First-principles data

When a substitutional mercury impurity at the aluminum site (Hg$_{\mathrm{Al}}$) (site 2 of 2) in D022 vanadium trialuminide (on 1 of 27 sublattice sites) is calculated with PBEsol+DMFT, the largest long-lived d-shell local moment in the paramagnetic state is 0.265 Bohr magnetons and the largest instantaneous d-shell magnetic moment is 1.880 Bohr magnetons.

We ran SevenNet-l3i5 (machine-learned potential) on La substituting for Hf in Hf2TiSe4Te2 (space group C2/m) (1 in 6) (remark: doubtful: it includes the strain energy of another functional's geometry) and found that its ΔE$_{sub}$ is -0.38 eV.